We ran DFT (PBE) on In<sub>3</sub>GaBi<sub>4</sub> (space group P-43m) and found that its electronic DOS in a window of about ±0.2 eV centered on the Fermi energy is 0.120 states/eV per atom, its Hill shear modulus is 14.35 GPa, its aggregate Young's modulus Y (VRH) is 37.40 GPa, its single-crystal elastic constant C11 is 44.24 GPa, its single-crystal elastic constant C12 is 25.31 GPa and its single-crystal elastic constant C44 is 18.98 GPa.

We ran DFT (r2SCAN) on Mn2FePtNi4 (space group Pmm2) and found that its electronic DOS in a window of about ±0.2 eV centered on the Fermi energy is 0.590 states/eV per atom, its near-E<sub>F</sub> spin polarization is -38.43 % and its largest atomic spin magnetic moment is 3.641 μB.

We ran DFT (LDA) on 1T-titanium diselenide (space group P-3m1) (at 1 gigapascals) and found that its electronic DOS in a window of about ±0.2 eV centered on the Fermi energy is 0.320 states/eV per atom and its average electron speed at the Fermi level is 4.648 10⁵ m/s.

We ran rVV10 on B<sub>2</sub>NAs (space group C2/m) and found that its electronic DOS in a window of about ±0.2 eV centered on the Fermi energy is 0.146 states/eV per atom.

When ZrTiPb2 (space group Pmma) (+3% uniaxial strain along [100]) is calculated with LAK, the electronic DOS in a window of about ±0.2 eV centered on the Fermi energy is 0.395 states/eV per atom.

When nickel monosilicide (space group Pmmn) ((100) plane strained biaxially by +2.4%) is calculated with DFT (PBEsol), the electronic DOS in a window of about ±0.2 eV centered on the Fermi energy is 0.272 states/eV per atom, the average electron speed at the Fermi level is 5.571 10⁵ m/s, the elastic strain energy is 7.284 meV per atom and the mean in-plane normal stress in the tension-positive convention is 4.439 GPa.

We ran DFT (LDA) on VMoTe4 (space group P-6m2) and found that its electronic DOS in a window of about ±0.2 eV centered on the Fermi energy is 0.535 states/eV per atom, its near-E<sub>F</sub> spin polarization is -6.94 % and its largest atomic spin magnetic moment is 0.423 μB.

When WCo<sub>7</sub> (space group Pmm2) is calculated with DFT (LDA), the electronic DOS in a window of about ±0.2 eV centered on the Fermi energy is 1.101 states/eV per atom, the near-E<sub>F</sub> spin polarization is -26.28 % and the largest atomic spin magnetic moment is 1.621 μB.

We ran MS2 on a 2D form of PtMoSe<sub>4</sub> and found that its electronic DOS in a window of about ±0.2 eV centered on the Fermi energy is 0.799 states/eV per atom.

When NiAs-type nickel(II) telluride (space group P6<sub>3</sub>/mmc) ((0001) plane strained biaxially by +0.5%) is calculated with DFT (r2SCAN), the electronic DOS in a window of about ±0.2 eV centered on the Fermi energy is 0.604 states/eV per atom, the average electron speed at the Fermi level is 4.855 10⁵ m/s, the elastic strain energy is 0.541 meV per atom and the mean in-plane normal stress in the tension-positive convention is 0.956 GPa.

When PdIr (space group P-3m1) is calculated with vdW-DF-cx, the electronic DOS in a window of about ±0.2 eV centered on the Fermi energy is 1.547 states/eV per atom.

We ran DFT (PBE) on TaSi (space group Cmmm) and found that its electronic DOS in a window of about ±0.2 eV centered on the Fermi energy is 0.415 states/eV per atom, its average electron speed at the Fermi level is 8.207 10⁵ m/s, its Hill shear modulus is 88.10 GPa, its aggregate Young's modulus Y (VRH) is 227.3 GPa, its VRH Poisson's ratio is 0.290 and its longitudinal sound velocity v<sub>l</sub> (polycrystalline) is 5.212 km/s.

We ran LDA+U on BFN (space group P4/mmm) (+3% biaxial strain parallel to (001), zero out-of-plane strain) (remark: not the ground state) and found that its electronic DOS in a window of about ±0.2 eV centered on the Fermi energy is 0.045 states/eV per atom, its near-E<sub>F</sub> spin polarization is 49.91 %, its largest atomic spin magnetic moment is 4.239 μB, its elastic strain energy is 28.10 meV per atom and its mean in-plane normal stress in the tension-positive convention is 11.02 GPa.

When AgAl (space group R-3m) is calculated with DFT (PBEsol), the electronic DOS in a window of about ±0.2 eV centered on the Fermi energy is 0.349 states/eV per atom, the orientationally averaged unscreened plasma frequency is 8.098 eV, the bare in-plane plasma frequency ω<sub>p</sub>,ab is 8.536 eV, the intraband plasma frequency ω<sub>p</sub> (E ∥ c) is 7.140 eV, the ⟨ρλ⟩ (orientational average) is 8.482 10⁻¹⁶ Ω m² and the in-plane ρ<sub>0</sub> × λ (⊥ c) is 7.428 10⁻¹⁶ Ω m².

When hcp elemental silver (+1.5% biaxial strain parallel to (11-20), zero out-of-plane strain) is calculated with r2SCAN+D3(BJ), the electronic DOS in a window of about ±0.2 eV centered on the Fermi energy is 0.278 states/eV per atom and the average electron speed at the Fermi level is 13.89 10⁵ m/s.

When NbMoS<sub>3</sub>Se (space group P3m1) is calculated with rev-vdW-DF2, the electronic DOS in a window of about ±0.2 eV centered on the Fermi energy is 0.467 states/eV per atom.